crystal; space group; system; method; remark; result
PdAuAg₆; P6̄m2; Agᵢ (q = 0) defect, 24-atom cell; LDA; -; density of states within about 0.4 eV of the Fermi level 0.281 states/eV per atom
Ir4Ni5; I4/mmm; (100) surface, 7.8 Å film; r²SCAN; -; magnetic moment 0.7 μB per atom
Fe₅Pt₂PdNi₂ (110) surface; P4/mmm; 3.7 Å film; PET-OMat-S (machine-learned potential); -; surface energy 2.1 J/m²
Sn5BiSe6; C2/m; Al substituting for Sn (site 3 of 3), 1 in 20; r²SCAN; doubtful: the cells may differ in a second way, such as a distortion that only some of them made, so their differences needn't come from the stated change; "lattice constant a 7.220 Å; lattice constant b 13.81 Å; lattice constant c 7.250 Å; mean distance from the doped site to its 6 nearest neighbours 2.619 Å; change in volume per atom 1.797 %"